DFT results

[HSE06 on r2SCAN geometries (VASP)] BP (No. 216), As solute atom at an B lattice site, coherent TB on (111),, a rotation twin, charge 0 (remark: not checked against measurements): segregation energy at the site closest to the fault plane (negative = bound) = 0.198 eV, segregation energy at the lowest-energy site near the fault (negative = bound) = -0.051 eV
[rev-vdW-DF2] N-terminated ε-TaN(10-11) with one Ta atom 0.6 Å below the surface replaced by Rh (remark: this method missed its lab check on pure metals; reference state: metastable, as a structure with a displaced host atom lies lower): segregation energy ΔE_seg referenced to a like site 3.7 Å beneath the surface (negative values favour this site) = -2.76 eV